Calculated properties

Lead incorporated on the gallium sublattice (site 2 of 2) in MnGa2O4 (manganese gallium oxide) (space group #82) (1/10 substitution) was studied in DFT-r2SCAN, where its total magnetic moment per cell equals 24 μB and its max. atomic spin moment ms equals 4.198 μB. Within DFT-r2SCAN, CrZn4Ir4 (space group #8) is found to have a mean density of states in a window of roughly ±0.4 eV centred on EF of 0.669 states/eV per atom, a spin polarization near EF of 38.95 % and a max. atomic spin moment ms of 2.745 μB. ordered Mg0.2Cd0.8Te (space group #160) was studied in DFT-r2SCAN, where its harmonic average of the effective mass of holes over crystal directions equals 0.272 m₀. Within HSE06+D3(BJ), a sheet of Hf3Ti2S5Se5 (space group Cm) (2 layers) is found to have a computed bandgap of 0.8 eV. Ni2PbPtO6 (space group #146) was studied in DFT-r2SCAN, where its mean density of states in a window of roughly ±0.4 eV centred on EF equals 0.182 states/eV per atom and its max. atomic spin moment ms equals 1.607 μB. Within DFT-HSE06, YPt2Pd (space group #123) is found to have a mean density of states in a window of roughly ±0.4 eV centred on EF of 0.469 states/eV per atom. Neutral antisite nickel on the chlorine sublattice in KNiRhCl6 (space group #149) (27-atom supercell, referenced to the pure elements) was studied in DFT-r2SCAN (remark: doubtful: it includes the strain energy of another functional's geometry), where its ΔEf equals 4.0 eV. Within DFT-PBEsol, the (11-20) surface of Ba2Rh (space group P-3m1) (6.6 Å film) is found to have a mean density of states in a window of roughly ±0.2 eV centred on EF of 0.850 states/eV per atom.